Ti at the symmetric [12̄10] tilt grain boundary with (101̄1) boundary plane in hcp Ru, one segregated atom for every 0.66 nm² of boundary | DFT (PBEsol) (remark: the same calculation in r2SCAN missed its lab check) | minimum segregation energy over all sites, relative to a substitutional site in bulk Ru (negative if bound) -0.27 eV